- Si hopping along Si³⁺-Si³⁺-O at a Si(001)/SiO2 interface, model B (entry 2: Si-Si 2.26 Å, Si-O-Si 125°): r2SCAN (CP2K, on a learned potential's structure) defect formation energy E_form, taking the atom in crystalline silicon as the reference 4.40 eV, migration energy barrier 0.337 eV
- oxidative addition of the Cl₃Si–GeH₃ bond to CHCl: OrbMol (a learned potential, on PBE0 structures) overall reaction energy -376.84 kJ/mol, singlet–triplet splitting of the attacking species 23.38 kJ/mol
- In for Si in plane 1 (site 1, with 1 Ti and 4 Si as neighbours) at a contact of amorphous Ti0.50Si0.50 on Si, wide sample 9: r2SCAN (VASP, unrelaxed, spin orbit: False) energy change on segregation from the bulk -0.6 eV, change in n-type Schottky barrier height 0.098 eV
- Σ27(115) Co GB with B_Co at the small-volume site: DFT (r2SCAN) E_seg per defect -1.76 eV, grain-boundary free volume 0.386 Å
- Se_Si on the film side of the a-Ti₀.₅₀(Si,Ge)0.50/Si₀.₅Ge₀.₅ interface (sample 14, site 4, coordination: 4 Ti + 2 Ge): a tunnelling model on r2SCAN (VASP, relaxed) common logarithm of the specific contact resistance ρ_c in Ω·cm² -8.89
- Mo Σ11(113) GB + C_i (site 1) + C_i (site 2): PET-MAD (a learned potential) E_seg per defect -1.89 eV, grain-boundary energy γ_GB -0.0679 J m-2, grain-boundary free volume 0.402 Å
- O₂ on an O-precovered Pd monolayer on Pt(111) (3/4 ML O): PET-MAD (a learned potential) E_act (O₂ diss.) 1.1 eV, O₂ adsorption energy (dissociative) -0.23 eV
- oxygen adlayer on a Co(0001) slab strained by -2%: PET-MAD (a learned potential) adsorption energy E_ads of O at 1/4 monolayer -3.99 eV, E_ads(O) from 1/4 to 1/2 ML -3.11 eV, differential O adsorption energy from 1/2 to 1 ML -1.54 eV, surface-normal vibrational wavenumber of O at 1/4 ML 574 cm⁻¹
- O on Rh(111) exposed to 5 L O₂ at 300 K: BEEF-vdW (VASP, hop ceiling: 5) differential adsorption energy of atomic oxygen at the coverage reached -1.69 eV, mean adsorption energy of oxygen -1.75 eV
- Si³⁺–Si³⁺–O jump of Ge in a-SiO₂ with one V_O (entry 5, 2.32 Å Si–Si bond, 148° Si–O–Si angle): hybrid DFT (HSE06) defect formation energy E_form, taking the atom in crystalline silicon as the reference 3.26 eV, total-energy change for the migration step 1.13 eV
- O–Si(IV)–O hop of carbon around site 60 (∠Si–O–Si = 131° and 129°) in model C of amorphous SiO₂: PET-MAD (a learned potential) defect formation energy E_form, taking the atom in crystalline silicon as the reference 4.11 eV, migration energy barrier 1.46 eV
- a Σ9(221) grain boundary in Cu with S in hole 1: LDA (SIESTA, on a learned potential's structure, single-ζ) resistance-area product 0.7485 fΩ m²
- O₂ on an O-precovered Rh monolayer on Pt(111) (1/4 ML O): PET-MAD (a learned potential) E_act (O₂ diss.) 0.00 eV, O₂ adsorption energy (dissociative) -5.83 eV
- oxidative addition of the H₃C–SiH₃ bond to CHI: ωB97M-V (PySCF, def2-TZVPD, spin orbit: True) energy of the insertion transition state relative to the free reactants 8.70 kJ/mol, overall reaction energy -368.34 kJ/mol, singlet–triplet splitting of the attacking species 13.95 kJ/mol
- Σ5(210) Co GB co-doped with C (interstitial position 1) and P (compact substitutional position) in a cell 2 times the base size: PET-OMATPES (a learned potential) E_seg per defect -0.818 eV, grain-boundary energy γ_GB 0.562 J m-2, grain-boundary free volume 0.646 Å
- oxygen on Na(110) at +0.8% strain: PET-MAD (a learned potential) adsorption energy E_ads of O at 1/4 monolayer -4.14 eV, E_ads(O) from 1/4 to 1/2 ML -4.21 eV, differential O adsorption energy from 1/2 to 1 ML -4.33 eV, surface-normal vibrational wavenumber of O at 1/4 ML 258 cm⁻¹
- (10-11) grain boundary in ruthenium with carbon occupying interstice 2 and replacing the host atom at the compressed site: PET-MAD (a learned potential) E_seg per defect -0.119 eV, grain-boundary energy γ_GB 0.11 J m-2, grain-boundary free volume 0.984 Å
- O on Ni(111) exposed to 3 L O₂ at 350 K: the mean of r2SCAN and BEEF-vdW differential adsorption energy of atomic oxygen at the coverage reached -2.38 eV, mean adsorption energy of oxygen -2.41 eV
- S_Si in the film at the a-Ti₀.₃₃Si₀.₆₇/Si interface (sample 1, site 12, neighbors: 4 Ti, 4 Si): a tunnelling model on HSE06+SOC common logarithm of the specific contact resistance ρ_c in Ω·cm² -8.82
- C hop NH (O site) → Si⁴⁺ → NH (O site) at SiO₂/Si(001) (model A, around site 4, Si-O-Si = 126° and 162°, ε = -2.5%): PET-MAD (a learned potential) total-energy change for the migration step -0.306 eV, migration energy barrier 3.48 eV
- Σ3(111) grain boundary in Mo with O in hole 1 and S in hole 3 and its roomy atom taken out and S for its tight atom: r2SCAN (our DFT code, on a learned potential's structure, mesh ang: 32) E_seg per defect -1.96 eV, grain-boundary energy γ_GB -2.32 J m-2
- P-doped a-Hf₀.₅₀Si₀.₅₀/Si contact (sample 3, dopant on Si site 1 in plane 4, with 4 Si neighbors): DFT (r2SCAN) volume change on adding the dopant 1.47 Å3, E_res after dopant removal 0.00024 eV, absolute value of the volume change that persists after the dopant is removed 0.27 Å3
- a Σ3(111) grain boundary in Cu with its roomy atom taken out, in a 2-fold cell: PET-MAD (a learned potential) E_seg per defect -0.141 eV, grain-boundary energy γ_GB 1.54 J m-2, grain-boundary free volume 0.657 Å
- oxidative addition of the H₃Si–SiH₃ bond to BF: OrbMol (a learned potential, on PBE0 structures) energy of the insertion transition state relative to the free reactants 103.95 kJ/mol, overall reaction energy -140.24 kJ/mol, singlet–triplet splitting of the attacking species 262.59 kJ/mol
- P migration along Si²⁺-O-Si⁴⁺ at the Si(001)/SiO₂ interface in the +1 charge state (model A, across site 27, Si-O-Si angle 161°): PET-MAD (a learned potential) formation energy relative to the equally charged host, with the atom's chemical potential taken in crystalline Si 3.49 eV, migration energy barrier 1.43 eV
- P_Si on the film side of the a-Ti₀.₆₂(Si,Ge)0.38/Si₀.₅Ge₀.₅ interface (sample 1, site 3, coordination: 5 Ti + 2 Ge): r2SCAN (VASP, relaxed) energy change on segregation from the bulk -1.32 eV, change in n-type Schottky barrier height -0.0697 eV, volume change on adding the dopant 1.66 Å3
- sample 1 of the junction between amorphous Ti₀.₅₀Si₀.₅₀ and the underlying Si with one P atom in an interstice of the film (site 2, coordination shell of 1 Ti and 4 Si): a tunnelling model on r2SCAN (VASP, relaxed) common logarithm of the specific contact resistance ρ_c in Ω·cm² -9.26
- a (20-21) grain boundary in Ru with O in hole 1 and C in hole 3: PET-MAD (a learned potential) E_seg per defect -1.19 eV, grain-boundary free volume 0.556 Å
- Sb-doped a-Ni₀.₅₀Si₀.₅₀/Si contact (sample 3, dopant on Si site 1 in plane 3, with 4 Si neighbors): PET-MAD (a learned potential, unrelaxed) energy change on segregation from the bulk -0.032 eV
- H hopping along Si⁰-Si³⁺-O at a Si(110)/SiO2 interface, model H (entry 52: Si-Si 2.31 Å, Si-O-Si 146°): r2SCAN (CP2K, on a learned potential's structure) total-energy change for the migration step 0.401 eV, migration energy barrier 1.44 eV
- oxygen on a monolayer of V on Ru on Os(0001) at -4% strain: PET-MAD (a learned potential) adsorption energy E_ads of O at 1/4 monolayer -6.28 eV, E_ads(O) from 1/4 to 1/2 ML -5.90 eV, differential O adsorption energy from 1/2 to 1 ML -4.95 eV, surface-normal vibrational wavenumber of O at 1/4 ML 545 cm⁻¹
- Pd diffusion along the Si³⁺-Si³⁺-O path at the Si(001)/SiO₂ interface (model B, entry 1, Si-Si bond length 2.26 Å, Si-O-Si bond angle 123°) under +2.0% strain: PET-MAD (a learned potential) total-energy change for the migration step 1.46 eV, migration energy barrier 1.74 eV